First-principles data

Crystal & Symmetry & Case & Functional & Specific surface energy [J/m²] \\
\hline
Sc4Te4Se & C2/m & (31-2) surface, ending in Sc over Sc2Te4Se & r²SCAN+rVV10 & 0.53 \\
RhPtIn4(101) surface & P4/mmm, #123 & terminated by 2 In, with RhPt beneath & r²SCAN & 0.89 \\
Ti2MoC2 & C2/m & (20-1) surface, ending in Mo over Ti2C2 & r²SCAN & 1.82 \\
pyrophyllite dehydroxylate (Al2Si4O11) & - & (001) surface plane, terminated by 2 O, with O beneath & r²SCAN+rVV10 & 0.12 \\
Sr4In2N & I41/amd & (001) surface, ending in In over Sr & r²SCAN & 0.69 \\
Sr2Ag(AsO4)2(310) surface & C2/m, #12 & terminated by 2 O, with O beneath & r²SCAN & 0.50 \\
Sc3InO(110) surface & Pm-3m, #221 & terminated by a half layer of Sc, with ScInO beneath & r²SCAN & 1.41 \\
AgZnNiF6(010) surface & C2/c, #15 & Zn-terminated, with 2 F and NiF2 beneath & r²SCAN+U & 0.53 \\
Si2ON2 & Cmc21 & (100) surface, ending in half a plane of O over Si & r²SCAN & 2.72 \\
SrTa4O11 & P6322 & (10-12) surface, ending in O over Ta2O, O and 5 O & r²SCAN & 1.23 \\
VSiF6(10-14) surface & R-3, #148 & F-terminated, with F and VSiF2 beneath & r²SCAN+U & 0.97 \\
Sc3AgZn2(100) surface & P4/mmm, #123 & terminated by a half layer of AgZn2, with 3 Sc beneath & r²SCAN & 1.58 \\
plutonium monosulfide (PuS) & R-3m, #166 & (0001) surface plane, terminated by a half layer of Pu, with S beneath & r²SCAN & 1.60 \\
tetragonal Heusler Rh2FeSn(001) surface & - & terminated by a half layer of FeSn, with 2 Rh beneath & r²SCAN & 2.02 \\
LiGaBr4 & P21/c & (010) surface, ending in Li over Br & r²SCAN+rVV10 & 0.19 \\
V3Sn & Cmcm & (110) surface, ending in Sn over V & r²SCAN & 1.35 \\